First-principles data

the gas-phase reaction CH2Cl2 → CHCl2 + H was studied in r2SCAN-D4//PBE0-D3(BJ), where its bond dissociation enthalpy, ΔH_298 equals 376.1 kJ/mol.
Within ωB97M-V//PBE0-D3(BJ), the gas-phase reaction B(SiH3)Cl2 → BCl2 + SiH3 (remark: not checked against measurements) is found to have a bond dissociation enthalpy, ΔH_298 of 365.9 kJ/mol, a Gibbs free energy of reaction at 298 K and 1 bar of 323 kJ/mol, a Gibbs free energy of reaction at 500 K and 1 bar of 293 kJ/mol and a Gibbs free energy of reaction at 700 K and 1 bar of 263 kJ/mol.
Within PBE0-D3(BJ), the gas-phase reaction ZnHI → ZnI + H is found to have a bond dissociation enthalpy, ΔH_298 of 304.9 kJ/mol and a ΔS of reaction at T = 298 K and p = 1 bar of 115 J/(mol K).
Within r2SCAN-D4//PBE0-D3(BJ), the gas-phase reaction RuCp(allyl)(CO) → RuCp(allyl) + CO (remark: this method missed its lab check) is found to have a bond dissociation enthalpy, ΔH_298 of 235.3 kJ/mol.
the gas-phase reaction SnMe3(OSiH3) → SnMe2(OSiH3) + Me was studied in ωB97M(2)//PBE0-D3(BJ), where its bond dissociation enthalpy, ΔH_298 equals 296.3 kJ/mol.
the gas-phase reaction Fe(OAc)2 → Fe(OAc) + OAc was studied in ωB97M(2)//PBE0-D3(BJ) (remark: not checked against measurements; the functionals disagree widely; a ground state's spin is unsure), where its bond dissociation enthalpy, ΔH_298 equals 476.8 kJ/mol.
Within PBE0-D3(BJ), the gas-phase reaction CH3F → CH3 + F is found to have a bond dissociation enthalpy, ΔH_298 of 450.9 kJ/mol and a ΔS of reaction at T = 298 K and p = 1 bar of 131 J/(mol K).
Within ωB97M-V//PBE0-D3(BJ), the gas-phase reaction SnCl3(acac) → SnCl3 + acac (acac: acetylacetonato) (remark: not checked against measurements) is found to have a bond dissociation enthalpy, ΔH_298 of 301.6 kJ/mol, a Gibbs free energy of reaction at 298 K and 1 bar of 242 kJ/mol, a Gibbs free energy of reaction at 500 K and 1 bar of 199 kJ/mol and a Gibbs free energy of reaction at 700 K and 1 bar of 158 kJ/mol.
Within ωB97M-V//PBE0-D3(BJ), the gas-phase reaction Zn(acac)2(NHMe2) → Zn(acac)2 + HNMe2 (acac: acetylacetonato) (remark: not checked against measurements) is found to have a bond dissociation enthalpy, ΔH_298 of 53.8 kJ/mol, a Gibbs free energy of reaction at 298 K and 1 bar of 10 kJ/mol, a Gibbs free energy of reaction at 500 K and 1 bar of -22 kJ/mol and a Gibbs free energy of reaction at 700 K and 1 bar of -54 kJ/mol.
the gas-phase reaction WEtCl5 → WCl5 + Et was studied in PBE0-D3(BJ) (remark: spin-orbit coupling is treated only roughly), where its bond dissociation enthalpy, ΔH_298 equals 88.6 kJ/mol and its ΔS of reaction at T = 298 K and p = 1 bar equals 183 J/(mol K).
the gas-phase reaction ZrCp2(NH2)2 → ZrCp2(NH2) + NH2 was studied in ωB97M-V//PBE0-D3(BJ) (remark: not checked against measurements), where its bond dissociation enthalpy, ΔH_298 equals 336.2 kJ/mol, its Gibbs free energy of reaction at 298 K and 1 bar equals 289 kJ/mol, its Gibbs free energy of reaction at 500 K and 1 bar equals 258 kJ/mol and its Gibbs free energy of reaction at 700 K and 1 bar equals 227 kJ/mol.
the gas-phase reaction RuCp(SiH3)(CO)2 → RuCp(SiH3)(CO) + CO was studied in CCSD(T)//PBE0-D3(BJ), where its bond dissociation enthalpy, ΔH_298 equals 178.9 kJ/mol.